r2SCAN ΔSCF on r2SCAN+rVV10 geometries predicts that an F atom (bonded to Cu of the surface) of reacted HF (split into F (on Cu) and H (on O)) on bare Cu2O(111) (coverage 0.81 per nm²) (remark: its lab check passed, but had no case like this; another termination may be more stable; the surface is metastable, as it has a lower form; includes a rearrangement of the slab; other products may be lower) has a core-level F 1s binding energy (from the vacuum level of the adsorbate-free surface, calibrated to one measured line) of 688.00 eV.
r2SCAN + T-matrix and Boltzmann transport gives interstitial B in diamond cubic Si (charge state -1, free-carrier scattering neglected, defect concentration 1 × 10²⁰ cm⁻³) (remark: this method missed its lab check on dopants that give free carriers; rough, as its electronic state depends on the k-points) a lattice thermal conductivity at 300 K (with only the defect's force-constant change, as if it had no mass) of 74.0 W/(m K).
harmonic transition-state theory on optB88-vdW//rev-vdW-DF2 gives CoH(PF3)4* dissociation to Co(PF3)4* + H* over Si-precovered, Si-terminated CoSi2(111) (6.1 adatoms/nm²) (slab cell with a surface area of 1.49 nm²) (remark: the same calculation in rev-vdW-DF2 missed its lab check on clean surfaces' barriers; the surface itself rearranges; the barrier may be too low, as DFT didn't follow the whole path) a log10 of the backward rate constant in s⁻¹ (300 °C, per site at unit coverages) of 1.8.
LAK on r2SCAN geometries gives an O atom (bonded to 3 Ga; 2.82 Å from the defect) at an O vacancy (charge +2; the missing O was bonded to 2 Ga and 1 Zn; nearest metals Ga at 2.0 Å, Ga at 2.4 Å, Zn at 2.9 Å, Ga at 3.0 Å and Zn at 3.7 Å) in a-Ga-Zn-O (cation ratio Ga:Zn = 2:1) (remark: such values missed their lab check; a learned potential made the glass; includes a lasting rearrangement of the glass) a quadrupole coupling C_Q of ¹⁷O of 5.88 MHz.